Simulation summary

crystal & case & theory & remark & total electron-impact ionization cross section at 70 eV [Å²] & total electron-impact ionization cross section at 100 eV [Å²] & total electron-impact ionization cross section at 200 eV [Å²] & total electron-impact ionization cross section at 500 eV [Å²] & total electron-impact ionization cross section at 1000 eV [Å²] \\
\hline
gaseous Hf(tBu)Cl3 & name: (tert-butyl)trichlorohafnium & binary-encounter-Bethe (BEB) theory on Hartree-Fock orbitals with an ωB97M-V threshold & not checked against measurements; Hartree-Fock's electronic state may differ from DFT's & 22.9 & 22.2 & 17.5 & 10.2 & 6.14 \\
gaseous InI & name: indium monoiodide & binary-encounter-Bethe (BEB) theory on Hartree-Fock orbitals with an ωB97M-V threshold & not checked against measurements & 9.87 & 9.09 & 6.83 & 3.95 & 2.40 \\
gaseous AlMe3(PH3) & name: trimethyl(phosphine)aluminium & binary-encounter-Bethe (BEB) theory on Hartree-Fock orbitals with an ωB97M-V threshold & not checked against measurements & 17.5 & 16.5 & 12.5 & 7.10 & 4.24 \\
gaseous GaMe(NH2)2 & name: diamido(methyl)gallium & binary-encounter-Bethe (BEB) theory on Hartree-Fock orbitals with an ωB97M-V threshold & not checked against measurements & 11.0 & 10.8 & 8.86 & 5.45 & 3.41 \\
gaseous WCl5(PMe3) & name: pentachloro(trimethylphosphine)tungsten & binary-encounter-Bethe (BEB) theory on Hartree-Fock orbitals with an ωB97M-V threshold & not checked against measurements; its ionization threshold is unsure; Hartree-Fock's electronic state may differ from DFT's & 30.6 & 29.6 & 23.1 & 13.4 & 8.07 \\
gaseous Cu(acac)(C2H4) & name: (acetylacetonato)(ethylene)copper & binary-encounter-Bethe (BEB) theory on Hartree-Fock orbitals with an ωB97M-V threshold & not checked against measurements; Hartree-Fock's electronic state may differ from DFT's & 20.1 & 20.5 & 17.8 & 11.3 & 7.11 \\
gaseous Al(CF3)Cl & name: chloro(trifluoromethyl)aluminium & binary-encounter-Bethe (BEB) theory on Hartree-Fock orbitals with an ωB97M-V threshold & not checked against measurements & 9.51 & 9.64 & 8.17 & 5.09 & 3.17 \\
gaseous GeH3(NHtBu) & name: (tert-butylamino)germane & binary-encounter-Bethe (BEB) theory on Hartree-Fock orbitals with an ωB97M-V threshold & not checked against measurements & 17.2 & 16.6 & 13.0 & 7.56 & 4.56 \\
gaseous Ti(OiPr)4 & name: tetraisopropoxotitanium (TTIP) & binary-encounter-Bethe (BEB) theory on Hartree-Fock orbitals with an ωB97M-V threshold & not checked against measurements; Hartree-Fock's electronic state may differ from DFT's & 39.2 & 39.1 & 32.0 & 19.2 & 11.8 \\
gaseous MoOFCl & name: chlorofluorooxomolybdenum & binary-encounter-Bethe (BEB) theory on Hartree-Fock orbitals with an ωB97M-V threshold & not checked against measurements; Hartree-Fock's electronic state may differ from DFT's & 8.69 & 8.83 & 7.50 & 4.66 & 2.90 \\
gaseous GaH2I & name: dihydridoiodogallium & binary-encounter-Bethe (BEB) theory on Hartree-Fock orbitals with an ωB97M-V threshold & not checked against measurements & 9.05 & 8.39 & 6.33 & 3.70 & 2.28 \\
gaseous SiF2(OSiMe3) & name: difluoro(trimethylsiloxo)silicon & binary-encounter-Bethe (BEB) theory on Hartree-Fock orbitals with an ωB97M-V threshold & not checked against measurements & 16.1 & 16.1 & 13.3 & 8.08 & 4.97 \\
gaseous Ga(NH2)3 & name: triamidogallium & binary-encounter-Bethe (BEB) theory on Hartree-Fock orbitals with an ωB97M-V threshold & not checked against measurements & 10.3 & 10.3 & 8.52 & 5.31 & 3.34 \\
gaseous ReBr3 & name: rhenium tribromide & binary-encounter-Bethe (BEB) theory on Hartree-Fock orbitals with an ωB97M-V threshold & not checked against measurements; Hartree-Fock's electronic state may differ from DFT's & 15.9 & 15.0 & 11.5 & 6.56 & 3.93 \\
gaseous Ga(OEt)2 & name: diethoxogallium & binary-encounter-Bethe (BEB) theory on Hartree-Fock orbitals with an ωB97M-V threshold & not checked against measurements & 16.1 & 16.1 & 13.3 & 8.18 & 5.09 \\
gaseous V(vinyl)Cl3 & name: trichloro(vinyl)vanadium & binary-encounter-Bethe (BEB) theory on Hartree-Fock orbitals with an ωB97M-V threshold & not checked against measurements; its ionization threshold is unsure; Hartree-Fock's electronic state may differ from DFT's & 16.2 & 15.8 & 12.6 & 7.42 & 4.51 \\
gaseous SiClBrI2 & name: bromochlorodiiodosilane & binary-encounter-Bethe (BEB) theory on Hartree-Fock orbitals with an ωB97M-V threshold & not checked against measurements & 19.0 & 17.6 & 13.0 & 7.23 & 4.28 \\
gaseous GeMe3(OCH2CF3) & name: trimethyl(2,2,2-trifluoroethoxy)germane & binary-encounter-Bethe (BEB) theory on Hartree-Fock orbitals with an ωB97M-V threshold & not checked against measurements & 18.6 & 18.8 & 15.8 & 9.70 & 6.00 \\
gaseous AlCl(AsH3) & name: (arsine)chloroaluminium & binary-encounter-Bethe (BEB) theory on Hartree-Fock orbitals with an ωB97M-V threshold & not checked against measurements & 11.9 & 10.9 & 7.97 & 4.38 & 2.58 \\
gaseous MoSF3 & name: trifluorosulfidomolybdenum & binary-encounter-Bethe (BEB) theory on Hartree-Fock orbitals with an ωB97M-V threshold & not checked against measurements; Hartree-Fock's electronic state may differ from DFT's & 8.90 & 9.25 & 8.11 & 5.19 & 3.26 \\
gaseous SiMe3(OEt) & name: ethoxytrimethylsilane & binary-encounter-Bethe (BEB) theory on Hartree-Fock orbitals with an ωB97M-V threshold & not checked against measurements & 18.3 & 18.0 & 14.3 & 8.39 & 5.08 \\
gaseous RhH(CO) & name: carbonylhydridorhodium & binary-encounter-Bethe (BEB) theory on Hartree-Fock orbitals with an ωB97M-V threshold & not checked against measurements; Hartree-Fock's electronic state may differ from DFT's & 9.11 & 9.08 & 7.57 & 4.66 & 2.88 \\
gaseous MoCl3(NEtMe) & name: trichloro(ethylmethylamido)molybdenum & binary-encounter-Bethe (BEB) theory on Hartree-Fock orbitals with an ωB97M-V threshold & not checked against measurements; Hartree-Fock's electronic state may differ from DFT's & 22.6 & 22.1 & 17.6 & 10.3 & 6.25 \\
gaseous Ir(CO)2 & name: dicarbonyliridium & binary-encounter-Bethe (BEB) theory on Hartree-Fock orbitals with an ωB97M-V threshold & not checked against measurements; Hartree-Fock's electronic state may differ from DFT's & 11.0 & 11.0 & 9.19 & 5.64 & 3.49 \\